r2SCAN+rVV10 run on rhombohedral ordered CaTe₀.₂₅Se₀.₇₅ (R3m, No. 160) finished: K0 = 34 GPa
r2SCAN+rVV10 run on monoclinic PTeS₃ (P2₁/m, No. 11) finished: K0 = 24 GPa
r²SCAN run on tetragonal Ni₆AlGe (P4/mmm, No. 123) finished: K0 = 209 GPa
r²SCAN run on orthorhombic Mg₂MnPd₆ (Pnma, No. 62) finished: K0 = 136 GPa
r2SCAN+rVV10 run on Zn5In2Te8 (I-4m2) finished: K0 = 41 GPa
r²SCAN run on tetragonal TlHoTe₄ (P4/nbm, No. 125) finished: K0 = 34 GPa
r²SCAN run on tetragonal Mo₂MnB₂ (P4/mbm, No. 127) finished: K0 = 276 GPa
r²SCAN run on beta-ZrSi (Cmcm) finished: K0 = 150 GPa
r²SCAN run on cubic Rb₂NiF₆ (Fm3̄m, No. 225) finished: K0 = 22 GPa
r2SCAN+rVV10 run on tetragonal Ag₂HgGeS₄ (I4̄2m, No. 121) finished: K0 = 64 GPa
PBEsol run on rhombohedral Mg₂Ni₃Sn₂ (R3m, No. 160) finished: K0 = 106 GPa
r2SCAN+rVV10 run on monoclinic Sr₂BiScO₆ (P2₁/c, No. 14) finished: K0 = 145 GPa